| compound | case | functional | remark | isotropic hyperfine parameter a for ²⁷Al [MHz] | ²⁷Al dipolar hyperfine coupling b (A_∥ = a_iso + 2b) [MHz] |
|---|---|---|---|---|---|
| AlN (aluminum nitride) | Ca-Ca pair (CaAl–CaAl), charge 0, spin 1, about C1 symmetry, nucleus: Al with 4 N at 1.84 to 1.89 Å, 1.84 Å from the atom with the most spin, mean of 2 alike | r2SCAN on HSE06 geometries | the isotropic part lacks core polarization | -14.1 | 0.37 |
| α-alumina | Ge-Zr pair (GeAl–ZrAl), charge -1, spin 1/2, about C3 symmetry, nucleus: Al with 6 O at 1.85 to 1.98 Å, 4.75 Å from the atom with the most spin, mean of 3 alike | HSE06 | the isotropic part lacks core polarization | 4.72 | 0.33 |